Computed values

## NbTe4W in P-6m2
PET-OMAD-S (machine-learned potential) results
remark: doubtful: it includes the strain energy of another functional's geometry
formation energy: -0.25 eV atom⁻¹